First-principles data

| Formula | Space group | Theory | Result |
|---|---|---|---|
| BaBrFN₂Sr₃ | P2/m, monoclinic | HSE | density ρ 4.782 g cm⁻³; average nearest-neighbor distance ⟨dNN⟩ 2.735 angstrom; length of lattice vector a 6.779 angstrom; unit-cell parameter b 3.908 angstrom; lattice constant c 14.00 angstrom; β (conventional cell) 99.35 deg |
| In₂NbNi₁₂V | I4/mmm, tetragonal | r²SCAN | density ρ 9.300 g cm⁻³; average nearest-neighbor distance ⟨dNN⟩ 2.501 angstrom; length of lattice vector a 5.154 angstrom; lattice constant c 14.49 angstrom; mean interatomic distance between vanadium and its 12 nearest neighbouring atoms 2.502 angstrom; mean interatomic distance between niobium and its 12 nearest neighbouring atoms 2.546 angstrom |
| Cd₂Ir₄MgSi | Amm2, orthorhombic | r²SCAN | density ρ 14.41 g cm⁻³; average nearest-neighbor distance ⟨dNN⟩ 2.629 angstrom; length of lattice vector a 6.107 angstrom; unit-cell parameter b 6.125 angstrom; lattice constant c 12.89 angstrom; mean interatomic distance between cadmium and its 8 nearest neighbouring atoms 2.755 angstrom |
| Ba₅Cd₅Zn | Amm2, orthorhombic | r²SCAN | density ρ 5.585 g cm⁻³; average nearest-neighbor distance ⟨dNN⟩ 3.280 angstrom; length of lattice vector a 11.55 angstrom; unit-cell parameter b 6.285 angstrom; lattice constant c 10.77 angstrom; mean interatomic distance between zinc and its 3 nearest neighbouring atoms 2.840 angstrom |
| GaKS₂ | Pna2₁, orthorhombic | r²SCAN | density ρ 2.811 g cm⁻³; average nearest-neighbor distance ⟨dNN⟩ 2.478 angstrom; length of lattice vector a 6.394 angstrom; unit-cell parameter b 10.07 angstrom; lattice constant c 6.345 angstrom; mean interatomic distance between gallium and its 4 nearest neighbouring atoms 2.292 angstrom |
| Ca₅MgTe₆ | C2/m, monoclinic | r²SCAN | density ρ 4.341 g cm⁻³; average nearest-neighbor distance ⟨dNN⟩ 3.102 angstrom; length of lattice vector a 7.742 angstrom; unit-cell parameter b 13.41 angstrom; lattice constant c 7.740 angstrom; β (conventional cell) 109.5 deg |
| AlO₈ScTa₂ | P1, triclinic | r²SCAN | density ρ 7.439 g cm⁻³; average nearest-neighbor distance ⟨dNN⟩ 1.932 angstrom; length of lattice vector a 4.925 angstrom; unit-cell parameter b 4.979 angstrom; lattice constant c 5.176 angstrom; mean interatomic distance between scandium and its 7 nearest neighbouring atoms 2.167 angstrom |
| AlGa₄Zn₃ | R3̄m, rhombohedral | r²SCAN | density ρ 6.420 g cm⁻³; average nearest-neighbor distance ⟨dNN⟩ 2.706 angstrom; length of lattice vector a 6.007 angstrom; lattice constant c 12.46 angstrom; mean interatomic distance between gallium and its 6 nearest neighbouring atoms 2.706 angstrom; mean interatomic distance between aluminum and its 6 nearest neighbouring atoms 2.706 angstrom |